Calculated properties

DFT (PBEsol) run on BaAg2HfSe4 [No. 23] (remark: without LO-TO splitting) finished: highest-frequency Γ mode without LO–TO splitting = 230 1/cm
SevenNet-0 (machine-learned potential) run on HfSbTe [No. 71] (remark: doubtful: it relaxed to a cell whose proportions differ from the given one's by over 8%; without LO-TO splitting) finished: highest-frequency Γ mode without LO–TO splitting = 199 1/cm
DFT (PBEsol) run on SrCa5S6 [No. 12] (remark: without LO-TO splitting) finished: highest-frequency Γ mode without LO–TO splitting = 267 1/cm
PET-OMat-S (machine-learned potential) run on CoNiSn4 [R-3m] (remark: without LO-TO splitting) finished: highest-frequency Γ mode without LO–TO splitting = 181 1/cm
PET-OMat-S (machine-learned potential) run on FePdNi3 [No. 2] (remark: without LO-TO splitting) finished: highest-frequency Γ mode without LO–TO splitting = 281 1/cm
PET-OMat-S (machine-learned potential) run on Ir3Si2 [No. 164] (remark: without LO-TO splitting) finished: highest-frequency Γ mode without LO–TO splitting = 381 1/cm
MACE-MPA-0 (machine-learned potential) run on Ta3Te4 [No. 176] (remark: without LO-TO splitting) finished: highest-frequency Γ mode without LO–TO splitting = 177 1/cm
PET-OMat-S (machine-learned potential) run on MgLa2N2 [No. 139] (remark: without LO-TO splitting) finished: highest-frequency Γ mode without LO–TO splitting = 339 1/cm
Stillinger-Weber (force field) run on ordered Hg0.6Zn0.4Te [No. 44] (remark: without LO-TO splitting) finished: highest-frequency Γ mode without LO–TO splitting = 259 1/cm
MACE-MPA-0 (machine-learned potential) run on W2Fe3Si [P63/mmc] (remark: without LO-TO splitting) finished: highest-frequency Γ mode without LO–TO splitting = 458 1/cm
SevenNet-0 (machine-learned potential) run on CoVS3 [No. 11] (remark: without LO-TO splitting) finished: highest-frequency Γ mode without LO–TO splitting = 363 1/cm
DFT (PBEsol) run on ScNbGe [I4/mmm] (remark: without LO-TO splitting) finished: highest-frequency Γ mode without LO–TO splitting = 255 1/cm
DFT (PBEsol) run on SrIrSi [P4/nmm] (remark: without LO-TO splitting) finished: highest-frequency Γ mode without LO–TO splitting = 377 1/cm
vdW-DF-C09 run on Ca4PtAu [No. 123] (remark: without LO-TO splitting) finished: highest-frequency Γ mode without LO–TO splitting = 221 1/cm
MACE-MPA-0 (machine-learned potential) run on Ti6CoCu5 [No. 35] (remark: without LO-TO splitting) finished: highest-frequency Γ mode without LO–TO splitting = 289 1/cm
PET-MAD-S 1.6 (machine-learned potential) run on CsClF6 [No. 166] (remark: without LO-TO splitting) finished: highest-frequency Γ mode without LO–TO splitting = 607 1/cm
DFT (PBEsol) run on Al3AsSb2 [P63mc] (remark: without LO-TO splitting) finished: highest-frequency Γ mode without LO–TO splitting = 360 1/cm
DFT (PBEsol) run on Zr4AuGaN2 [No. 187] (remark: without LO-TO splitting) finished: highest-frequency Γ mode without LO–TO splitting = 517 1/cm
DFT (PBEsol) run on Au2SnSb [No. 160] (remark: without LO-TO splitting) finished: highest-frequency Γ mode without LO–TO splitting = 126 1/cm
DFT (PBEsol) run on InAl2As3 [Cc] (remark: without LO-TO splitting) finished: highest-frequency Γ mode without LO–TO splitting = 354 1/cm
EAM (force field) run on Co3Ag3Cu [No. 160] (remark: without LO-TO splitting) finished: highest-frequency Γ mode without LO–TO splitting = 270 1/cm
DFT (PBEsol) run on Ta2MnFe [No. 123] (remark: without LO-TO splitting) finished: highest-frequency Γ mode without LO–TO splitting = 269 1/cm
DFT (PBEsol) run on Sr2Ca2Mg [No. 139] (remark: without LO-TO splitting) finished: highest-frequency Γ mode without LO–TO splitting = 171 1/cm
MACE-MPA-0 (machine-learned potential) run on Ni2As [Fm-3m] (remark: without LO-TO splitting) finished: highest-frequency Γ mode without LO–TO splitting = 241 1/cm
PET-OMat-S (machine-learned potential) run on MnNiP [No. 129] (remark: without LO-TO splitting) finished: highest-frequency Γ mode without LO–TO splitting = 415 1/cm
DFT (PBEsol) run on Na2CdSiSe4 [No. 82] (remark: without LO-TO splitting) finished: highest-frequency Γ mode without LO–TO splitting = 416 1/cm
DFT (PBEsol) run on La4Pd2Ag5 [No. 10] (remark: without LO-TO splitting) finished: highest-frequency Γ mode without LO–TO splitting = 167 1/cm
DFT (PBEsol) run on NbVMo2 [No. 225] (remark: without LO-TO splitting) finished: highest-frequency Γ mode without LO–TO splitting = 277 1/cm
DFT (PBEsol) run on CaPdNiP2 [No. 119] (remark: without LO-TO splitting) finished: highest-frequency Γ mode without LO–TO splitting = 415 1/cm
DFT (PBEsol) run on Au2Ga2Sb [No. 194] (remark: without LO-TO splitting) finished: highest-frequency Γ mode without LO–TO splitting = 166 1/cm
rVV10 run on HfZrNbS6 [P312] (remark: without LO-TO splitting) finished: highest-frequency Γ mode without LO–TO splitting = 330 1/cm
MACE-MPA-0 (machine-learned potential) run on Co2AuSn4 [No. 166] (remark: without LO-TO splitting) finished: highest-frequency Γ mode without LO–TO splitting = 204 1/cm